Computed values

Task: estimate the r2SCAN+rVV10 result for the reaction Ru(dmpd)2 → C14H21Ru* + H* (by C-H scission; Ru(dmpd)2 = bis(2,4-dimethylpentadienyl)ruthenium) at a full inhibitor layer of (dimethylamino)trimethylsilane (bound by SiMe3(NMe2) → SiC5H14N* + ½ H2; 1.9 per nm²) on bare Ru(0001) (1.57 nm² cell) (remark: an unconfirmed saddle; the inhibitors move aside, over an unknown barrier).
Answer: transition-state C–H distance (reacting atoms) 1.49 Å, transition-state H–Ru distance (reacting atoms) 1.66 Å and transition-state C–Ru distance (reacting atoms) 2.19 Å

Task: estimate the r2SCAN+rVV10 result for the reaction HfCp(NMe2)3 → C11H22HfN3* + H* (by C-H scission; HfCp(NMe2)3 = (cyclopentadienyl)tris(dimethylamido)hafnium) at a full inhibitor layer of iodoethane (bound by EtI → C2H4* + I* + ½ H2; 2.7 per nm²), less one molecule per cell, on W (110), bare (surface cell area 1.48 nm²) (remark: an unconfirmed saddle; the inhibitors move aside, over an unknown barrier; the reference layer relaxed to a lower form).
Answer: transition-state C–H distance (reacting atoms) 1.44 Å, transition-state H–W distance (reacting atoms) 1.84 Å and transition-state C–W distance (reacting atoms) 2.25 Å